InGaZnO4 (amorphous), O atom (bonded to 1 Ga and 3 Zn; 3.60 Å from the defect) at an O vacancy holding two H (charge 0; as two H on metals; the missing O was bonded to 1 Ga and 3 Zn; nearest metals Zn at 1.7 Å, Zn at 1.9 Å, Zn at 2.5 Å, Ga at 3.1 Å and In at 3.4 Å) | DFT-r2SCAN (remark: not checked against measurements; a learned potential made the glass; with the core hole its sign may differ) | initial-state O 1s binding-energy shift (relative to its element's mean in the defect-free film) 0.11 eV | initial-state O 1s binding-energy shift (relative to the same atom without the defect) -0.09 eV